DFT results

- FeAs₃O₉ [#9]: HSE calculated band gap 4.2 eV
- C10H10N4PtS4 [P-1]: HSE calculated band gap 0.9 eV